Calculations on the isolated neutral In–Hg diatomic system (pair energy minus the sum of the isolated-atom energies, lowest state found) with scalar-relativistic Hartree-Fock (remark: not checked against measurements) yield an interaction energy at a separation of 1.5 Å of 41.84 eV, an interaction energy at a separation of 1.6 Å of 27.97 eV, an interaction energy at a separation of 1.8 Å of 12.73 eV, an interaction energy at a separation of 2 Å of 5.873 eV, an interaction energy at a separation of 2.2 Å of 2.769 eV and an interaction energy at a separation of 2.4 Å of 1.335 eV.

Calculations on an isolated pair of neutral Pd and Os atoms (lowest electronic state found, relative to the separate atoms) with scalar-relativistic MP2 (remark: not checked against measurements; lacks spin-orbit coupling, which matters here) yield an interaction energy at a separation of 1.1 Å of 151.7 eV, an interaction energy at a separation of 1.2 Å of 92.96 eV, an interaction energy at a separation of 1.3 Å of 56.71 eV, an interaction energy at a separation of 1.4 Å of 34.36 eV, an interaction energy at a separation of 1.5 Å of 20.58 eV and an interaction energy at a separation of 1.6 Å of 11.96 eV.

Calculations on the isolated neutral Cu–Ru diatomic system (pair energy minus the sum of the isolated-atom energies, lowest state found) with scalar-relativistic CCSD(T) (remark: not checked against measurements; less sure, as one determinant describes the pair poorly) yield an interaction energy at a separation of 1 Å of 122.0 eV, an interaction energy at a separation of 1.1 Å of 75.78 eV, an interaction energy at a separation of 1.2 Å of 46.96 eV and an interaction energy at a separation of 1.5 Å of 11.13 eV.

With scalar-relativistic ωB97M-V, we obtain for the isolated neutral Mg–S diatomic system (pair energy minus the sum of the isolated-atom energies, lowest state found) (remark: not checked against measurements) an interaction energy at a separation of 0.125 Å of 9830.4 eV, an interaction energy at a separation of 0.15 Å of 7233.4 eV, an interaction energy at a separation of 0.2 Å of 4238.1 eV, an interaction energy at a separation of 0.25 Å of 2663.3 eV, an interaction energy at a separation of 0.3 Å of 1779.5 eV and an interaction energy at a separation of 0.35 Å of 1257.5 eV.

Calculations on the isolated neutral Cu–Os diatomic system (pair energy minus the sum of the isolated-atom energies, lowest state found) with scalar-relativistic r²SCAN (remark: not checked against measurements; lacks spin-orbit coupling, which matters here) yield an interaction energy at a separation of 1 Å of 151.2 eV, an interaction energy at a separation of 1.1 Å of 92.27 eV, an interaction energy at a separation of 1.2 Å of 56.68 eV, an interaction energy at a separation of 1.3 Å of 34.91 eV, an interaction energy at a separation of 1.4 Å of 21.46 eV and an interaction energy at a separation of 1.5 Å of 12.76 eV.

Calculations on an isolated pair of neutral He and Sn atoms (lowest electronic state found, relative to the separate atoms) with scalar-relativistic r²SCAN (remark: not checked against measurements) yield an interaction energy at a separation of 0.1 Å of 6729.6 eV, an interaction energy at a separation of 0.125 Å of 4645.3 eV, an interaction energy at a separation of 0.15 Å of 3383.5 eV, an interaction energy at a separation of 0.2 Å of 2013.9 eV, an interaction energy at a separation of 0.25 Å of 1306.0 eV and an interaction energy at a separation of 0.3 Å of 877.4 eV.

Calculations on an isolated pair of neutral Na and Y atoms (lowest electronic state found, relative to the separate atoms) with scalar-relativistic MP2 (remark: not checked against measurements) yield an interaction energy at a separation of 0.3 Å of 3339.2 eV, an interaction energy at a separation of 0.35 Å of 2277.3 eV, an interaction energy at a separation of 0.4 Å of 1619.0 eV, an interaction energy at a separation of 0.45 Å of 1192.3 eV, an interaction energy at a separation of 0.5 Å of 897.4 eV and an interaction energy at a separation of 0.6 Å of 513.0 eV.

With scalar-relativistic LDA, we obtain for the isolated neutral Nb–Ta diatomic system (pair energy minus the sum of the isolated-atom energies, lowest state found) (remark: not checked against measurements) an interaction energy at a separation of 0.35 Å of 10023.8 eV, an interaction energy at a separation of 0.4 Å of 6868.1 eV, an interaction energy at a separation of 0.45 Å of 4814.3 eV, an interaction energy at a separation of 0.5 Å of 3389.9 eV, an interaction energy at a separation of 0.6 Å of 1773.5 eV and an interaction energy at a separation of 0.7 Å of 1003.2 eV.

Calculations on an isolated pair of neutral As and Br atoms (lowest electronic state found, relative to the separate atoms) with scalar-relativistic r²SCAN (remark: not checked against measurements) yield an interaction energy at a separation of 0.25 Å of 11672.5 eV, an interaction energy at a separation of 0.3 Å of 7523.2 eV, an interaction energy at a separation of 0.35 Å of 5025.0 eV, an interaction energy at a separation of 0.4 Å of 3514.6 eV, an interaction energy at a separation of 0.45 Å of 2508.6 eV and an interaction energy at a separation of 0.5 Å of 1832.5 eV.

With scalar-relativistic ωB97M-V, we obtain for the isolated neutral Ar–Cs diatomic system (pair energy minus the sum of the isolated-atom energies, lowest state found) (remark: not checked against measurements) an interaction energy at a separation of 1.2 Å of 96.42 eV, an interaction energy at a separation of 1.3 Å of 68.76 eV, an interaction energy at a separation of 1.4 Å of 50.17 eV, an interaction energy at a separation of 1.5 Å of 36.74 eV, an interaction energy at a separation of 1.6 Å of 27.18 eV and an interaction energy at a separation of 1.8 Å of 14.96 eV.

With scalar-relativistic Hartree-Fock, we obtain for an isolated pair of neutral F and W atoms (lowest electronic state found, relative to the separate atoms) (remark: not checked against measurements) an interaction energy at a separation of 0.2 Å of 10376.8 eV, an interaction energy at a separation of 0.25 Å of 6367.8 eV, an interaction energy at a separation of 0.3 Å of 4116.4 eV, an interaction energy at a separation of 0.35 Å of 2732.2 eV, an interaction energy at a separation of 0.4 Å of 1879.5 eV and an interaction energy at a separation of 0.45 Å of 1335.5 eV.

With scalar-relativistic CCSD(T), we obtain for the isolated neutral Sb–Pb diatomic system (pair energy minus the sum of the isolated-atom energies, lowest state found) (remark: not checked against measurements; lacks spin-orbit coupling, which matters here) an interaction energy at a separation of 1.2 Å of 151.2 eV, an interaction energy at a separation of 1.3 Å of 97.94 eV, an interaction energy at a separation of 1.4 Å of 63.87 eV, an interaction energy at a separation of 1.5 Å of 41.72 eV, an interaction energy at a separation of 1.6 Å of 27.08 eV and an interaction energy at a separation of 1.8 Å of 10.64 eV.

Calculations on the isolated neutral O–Ne diatomic system (pair energy minus the sum of the isolated-atom energies, lowest state found) with scalar-relativistic MP2 (remark: not checked against measurements) yield an interaction energy at a separation of 0.07 Å of 10410.0 eV, an interaction energy at a separation of 0.1 Å of 6187.3 eV, an interaction energy at a separation of 0.125 Å of 4335.9 eV, an interaction energy at a separation of 0.15 Å of 3187.2 eV, an interaction energy at a separation of 0.2 Å of 1920.0 eV and an interaction energy at a separation of 0.25 Å of 1263.1 eV.

Calculations on an isolated pair of neutral S and Y atoms (lowest electronic state found, relative to the separate atoms) with scalar-relativistic r²SCAN (remark: not checked against measurements) yield an interaction energy at a separation of 1.8 Å of -1.296 eV and an interaction energy at a separation of 2 Å of -4.539 eV.

With scalar-relativistic ωB97M-V, we obtain for the isolated neutral Br–Tc diatomic system (pair energy minus the sum of the isolated-atom energies, lowest state found) (remark: not checked against measurements) an interaction energy at a separation of 0.3 Å of 9373.9 eV, an interaction energy at a separation of 0.35 Å of 6248.8 eV, an interaction energy at a separation of 0.4 Å of 4375.4 eV, an interaction energy at a separation of 0.45 Å of 3178.0 eV, an interaction energy at a separation of 0.5 Å of 2269.6 eV and an interaction energy at a separation of 0.6 Å of 1219.6 eV.

With scalar-relativistic LDA, we obtain for an isolated pair of neutral Ne and Au atoms (lowest electronic state found, relative to the separate atoms) (remark: not checked against measurements) an interaction energy at a separation of 1.2 Å of 36.09 eV, an interaction energy at a separation of 1.3 Å of 22.53 eV, an interaction energy at a separation of 1.4 Å of 14.07 eV, an interaction energy at a separation of 1.5 Å of 8.809 eV, an interaction energy at a separation of 1.6 Å of 5.544 eV and an interaction energy at a separation of 1.8 Å of 2.239 eV.

Calculations on the isolated neutral Mo–Ta diatomic system (pair energy minus the sum of the isolated-atom energies, lowest state found) with scalar-relativistic PBE0 (remark: not checked against measurements) yield an interaction energy at a separation of 0.8 Å of 603.2 eV, an interaction energy at a separation of 0.9 Å of 355.4 eV and an interaction energy at a separation of 1 Å of 210.5 eV.

With scalar-relativistic r²SCAN, we obtain for the isolated neutral Be–Rb diatomic system (pair energy minus the sum of the isolated-atom energies, lowest state found) (remark: not checked against measurements) an interaction energy at a separation of 2.4 Å of 0.783 eV, an interaction energy at a separation of 2.6 Å of 0.394 eV, an interaction energy at a separation of 2.8 Å of 0.082 eV and an interaction energy at a separation of 3 Å of -0.159 eV.

Calculations on the isolated neutral Cr–Zn diatomic system (pair energy minus the sum of the isolated-atom energies, lowest state found) with scalar-relativistic CCSD(T) (remark: not checked against measurements) yield an interaction energy at a separation of 0.6 Å of 625.2 eV, an interaction energy at a separation of 0.7 Å of 358.7 eV, an interaction energy at a separation of 0.8 Å of 219.4 eV, an interaction energy at a separation of 0.9 Å of 138.7 eV, an interaction energy at a separation of 1 Å of 89.28 eV and an interaction energy at a separation of 1.1 Å of 58.21 eV.

With scalar-relativistic CCSD(T), we obtain for the isolated neutral Si–Ti diatomic system (pair energy minus the sum of the isolated-atom energies, lowest state found) (remark: not checked against measurements) an interaction energy at a separation of 0.15 Å of 10704.7 eV, an interaction energy at a separation of 0.2 Å of 6124.4 eV, an interaction energy at a separation of 0.25 Å of 3880.9 eV, an interaction energy at a separation of 0.3 Å of 2664.4 eV, an interaction energy at a separation of 0.35 Å of 1829.0 eV and an interaction energy at a separation of 0.4 Å of 1280.3 eV.

With scalar-relativistic Hartree-Fock, we obtain for an isolated pair of neutral Se and Ru atoms (lowest electronic state found, relative to the separate atoms) (remark: not checked against measurements) an interaction energy at a separation of 0.3 Å of 9324.6 eV, an interaction energy at a separation of 0.35 Å of 6214.4 eV, an interaction energy at a separation of 0.4 Å of 4347.4 eV, an interaction energy at a separation of 0.45 Å of 3156.6 eV, an interaction energy at a separation of 0.5 Å of 2249.7 eV and an interaction energy at a separation of 0.6 Å of 1202.8 eV.

With scalar-relativistic PBE0, we obtain for the isolated neutral Ga–Nb diatomic system (pair energy minus the sum of the isolated-atom energies, lowest state found) (remark: not checked against measurements) an interaction energy at a separation of 0.7 Å of 594.6 eV, an interaction energy at a separation of 0.8 Å of 352.2 eV, an interaction energy at a separation of 0.9 Å of 219.7 eV, an interaction energy at a separation of 1 Å of 140.8 eV, an interaction energy at a separation of 1.1 Å of 91.23 eV and an interaction energy at a separation of 1.2 Å of 59.34 eV.

Calculations on the isolated neutral H–Sc diatomic system (pair energy minus the sum of the isolated-atom energies, lowest state found) with scalar-relativistic Hartree-Fock (remark: not checked against measurements) yield an interaction energy at a separation of 0.25 Å of 364.6 eV, an interaction energy at a separation of 0.3 Å of 254.1 eV, an interaction energy at a separation of 0.35 Å of 180.7 eV, an interaction energy at a separation of 0.4 Å of 130.4 eV, an interaction energy at a separation of 0.45 Å of 95.38 eV and an interaction energy at a separation of 0.5 Å of 70.79 eV.

Calculations on the isolated neutral Mn–Pb diatomic system (pair energy minus the sum of the isolated-atom energies, lowest state found) with scalar-relativistic ωB97M-V (remark: not checked against measurements; lacks spin-orbit coupling, which matters here) yield an interaction energy at a separation of 1 Å of 192.6 eV, an interaction energy at a separation of 1.1 Å of 127.6 eV, an interaction energy at a separation of 1.2 Å of 85.57 eV, an interaction energy at a separation of 1.3 Å of 57.26 eV, an interaction energy at a separation of 1.4 Å of 38.14 eV and an interaction energy at a separation of 1.5 Å of 25.42 eV.